Calculated properties

Calculations on monoclinic Ge$_{3}$Ni$_{2}$Pt$_{2}$Si (space group Pm) (+1.5% biaxial strain in the (001) plane) with DFT-PBEsol yield a lattice constant a of 5.528 angstrom, a lattice parameter b of 3.605 angstrom, a cell parameter along the c axis of 5.838 angstrom, a density of 10.76 g/cm³, a mean nearest-neighbour (NN) spacing of 2.371 angstrom and a minimum first-shell distance around Ge of 2.325 angstrom.
Calculations on Sc4AlN5 (space group I4/mmm) (at 10 GPa) with CHGNet 0.3.0 (machine-learned potential) (remark: without LO-TO splitting) yield an ω$_{max}$(Γ) of 690 cm-1.
With DFT-PBEsol, we obtain for cubic O$_{4}$Pt$_{2}$Si (space group Fd-3m) a cell volume per atom of 11.3 Å³ per atom.
With DFT-PBE, we obtain for orthorhombic AsNbPTa (space group Imm2) (+2% uniaxial strain along [100]) a longest Ta–X distance (X = first-shell neighbor) of 2.626 angstrom and an average transverse strain of -0.611 %.
Calculations on gamma′-Co$_{3}$Ta (+1.5% biaxial strain in the (110) plane) with optB88-vdW yield a N(E) within ~0.2 eV of E$_{F}$ of 1.074 states/eV per atom, a mean Fermi velocity ⟨v$_{F}$⟩ of 2.422 10⁵ m/s, a strain-induced change in total energy of 7.387 meV/atom and an average in-plane normal stress (+ tensile, − compressive) of 7.026 GPa.
Calculations on hercynite (ferrous aluminate) (-1% uniaxial strain along [110]) with DFT-PBE yield a density of 4.191 g/cm³, a mean nearest-neighbour (NN) spacing of 1.939 angstrom, a minimum first-shell distance around Al of 1.928 angstrom, a longest Al–X distance (X = first-shell neighbor) of 1.943 angstrom and an average transverse strain of 0.317 %. In experiments on unstrained FeAl2O4 (hercynite, spinel, Fd-3m), the density is 4.265 g/cm³ (298 K, X-ray diffraction).
With DFT-r2SCAN, we obtain for tetragonal Al$_{2}$CuIr (space group P4mm) a cell volume per atom of 13.7 Å³ per atom.
Calculations on tetragonal O$_{6}$Pb$_{2}$SnZr (space group P4mm) with DFT-r2SCAN yield an electron effective mass of 0.35 mₑ.